* TiN(111) capped by 1 ML O in the next-layer N positions, with one in three O bearing H, tetrakis(dimethylamido)molybdenum adsorbed, 0.93 nm² surface unit cell: r2SCAN+rVV10 (remark: a lower, reacted state exists) change in the cell's dipole moment on adsorption (positive if its positive end points outward) 0.51 e Å, work function change upon adsorption -1.01 eV, ΔE_ZPE of adsorption 0.02 eV, adsorption entropy ΔS_ads at 250 °C and 1 bar, harmonic approximation -193 J/(mol K)
* amorphous SiO₂ with a methylated surface, used as a model of SiOCH, having 2.8 Si-CH₃ and 1.4 OH per square nanometer, Mo(C6H6)2 adsorbed, 1.45 nm² surface unit cell: r2SCAN+rVV10 (remark: one patch of a glass that a learned potential made; the slab may have a lower form) change in the cell's dipole moment on adsorption (positive if its positive end points outward) 0.28 e Å, ΔE_ZPE of adsorption 0.04 eV, adsorption entropy ΔS_ads at 250 °C and 1 bar, harmonic approximation -166 J/(mol K)